Simulation summary

SnSe containing 10^19.9 Na atoms/cm³, grown at 295 °C and anion richness 1 (0 = anion-poor, 1 = anion-rich) was studied in VASP (PBEsol with hybrid band edges), where its log10 of the p-type carrier density in 1/cm³ equals 19.90, its acceptor level EA equals 0.00163 eV, its log10 of the compensating charge density in e/cm³ equals 15.53, its common logarithm of the solubility per cubic centimeter equals 19.40 and its supersaturation (μ − μ_sat) equals 0.137 eV.
a Cu3Au-type ScIr3(111) slab was studied in DFT (PBE), where its work function Φ equals 4.50 eV.
Rh-covered Ru(0001) strained by +2% at a temperature of 200 °C and a pressure of 10 Pa was studied in RPBE, where its lowest ΔE for place exchange with the second layer equals 0.46 eV, its forward barrier of the O + H step equals 1.18 eV and its OH + H reaction barrier equals 0.86 eV.
Zr3Pb2H4 (space group I4/mmm) was studied in r2SCAN meta-GGA, where its volume per atom equals 14.3 Å³ per atom.
Experimentally, Ir2P (Fm-3m) has a density of 16.163 g/cm³ (x-ray). antifluorite diiridium phosphide was studied in DFT (PBE), where its theoretical density equals 15.83 g/cm³, its formation energy ΔEcp relative to the most competing phases equals -27 meV per atom, its atomisation energy per atom equals 6.45 eV atom⁻¹ and its DOS at the Fermi level equals 0.29 per eV per atom.
Within r²SCAN+rVV10, sodium cobalt iridium sulfide (Na2CoIrS4) (space group C2/m) is found to have a volume per atom of 16.9 Å³ per atom.
Experiment gives CuAlTe2 (I-42d) a band gap of 2.06 eV. Within HSE06 hybrid DFT, CuAlTe2 (space group I-42d) is found to have a theoretical smallest valence-to-conduction band separation at the same k-point of 2.20 eV.
strontium mercury fluoride (SrHg2F6) (space group Immm) was studied in r2SCAN meta-GGA, where its theoretical energy gap equals 2.49 eV.
Ga15AlO16(OH)16 (space group Pm) was studied in r2SCAN meta-GGA, where its theoretical density equals 5.10 g/cm³, its formation energy ΔEcp relative to the most competing phases equals 1 meV per atom and its atomisation energy per atom equals 4.50 eV atom⁻¹.
Within DFT (PBEsol), C15 NaAu2 is found to have a theoretical density of 11.68 g/cm³ and a DOS at the Fermi level of 0.25 per eV per atom.
ZrBiH (space group P-6m2) was studied in r²SCAN+rVV10, where its theoretical energy gap equals 0.12 eV.
lithium technetium oxide (Li3TcO5) (space group Pc) was studied in r²SCAN+rVV10, where its formation enthalpy equals -1.89 eV atom⁻¹.
the Mg-Pt-Cd compound MgPt6Cd (space group Fm-3m) was studied in DFT (PBE), where its theoretical energy gap equals 0.00 eV.
Zn3Be2Te4Se (space group C2) was studied in HSE06 hybrid DFT, where its theoretical energy gap equals 2.85 eV.
Within our DFT code (PBEsol), SiO2: α-quartz with 1 Ge and 3 O added, and 1 Si removed, structure a0bb23 is found to have an energy change from the start of -2.11 eV.
La2Rh2InSnGe2 (space group Immm) was studied in r2SCAN meta-GGA, where its net spin moment equals 0.00 μ_B/atom.